{"formula": "the reaction Si2Cl6* → SiCl2SiCl3* + Cl* on Si-terminated NbSi2(10-12)", "xc": "harmonic transition-state theory on RPBE//rev-vdW-DF2", "remark": "the reactant is unbound in this method, so this means little", "log10(kf/s⁻¹) at 200 °C": 4.7, "log10(kf/s⁻¹) at 300 °C": 6.0, "log10(kf/s⁻¹) at 400 °C": 6.9}
{"formula": "H interstitial in 5:1:3 (In:Ga:Zn) amorphous In-Ga-Zn oxide", "case": "EF at the CBM, referenced to ½H2", "xc": "r2SCAN", "remark": "a learned potential made the glass; not checked against measurements", "standard deviation across samples of the minimum formation energy over all sites, charge +1 [eV]": 0.17, "sample-to-sample spread (1σ) in the formation energy at the most stable site for charge -1, taking only the hydride form for charge -1 [eV]": 0.35}
{"formula": "amorphous SiO_x network with stoichiometry x = 1.5 (represented by Si44O66)", "case": "one H2 molecule", "xc": "r2SCAN+rVV10", "remark": "not checked against measurements; the glass is a bond-switching model", "overall permeation barrier along the optimal minimum-energy path (MEP) through the glass, referenced to the isolated gas species (5-cell median) [eV]": 0.30, "permeation barrier including zero-point energy, from the gas phase to the top of the easiest path through the glass (median over 5 cells) [eV]": 0.41, "median migration energy Em of 5 model cells (deepest site to the peak of the lowest-barrier path across the glass) [eV]": 0.44, "diffusion activation barrier ED with zero-point vibrational energy (deepest well to the highest point on the easiest path through the amorphous matrix, median for 5 cells) [eV]": 0.49}
{"formula": "Si", "case": "nearest-neighbor Bi_Si–N_i pair, charge state +2", "xc": "r2SCAN", "remark": "such values missed their lab check; one k-point can split like atoms by about 0.3 eV; the frozen core may make Si's shifts 10 to 20% too large", "ΔEB(Si 2p) w.r.t. perfect bulk (initial-state approx., 1 atom, 1.3 Å from defect center) [eV]": 1.59, "ΔEB(Si 2p) w.r.t. perfect bulk (initial-state approx., 1 atom, 2.0 Å from defect center) [eV]": 1.64, "ΔEB(Si 2p) relative to the perfect crystal (initial state, mean of 2 atoms 3.1 Å from the defect centre) [eV]": 0.52, "ΔEB(Si 2p) relative to the perfect crystal (initial state, mean of 2 atoms 3.4 Å from the defect centre) [eV]": 0.60, "ΔEB(Si 2p) w.r.t. perfect bulk (initial-state approx., 1 atom, 3.6 Å from defect center) [eV]": 0.81, "initial-state ΔEB(Si 2p), defective minus perfect crystal, for a single atom 3.7 Å from the defect centre (lower signed value of 2 site types there) [eV]": 0.80}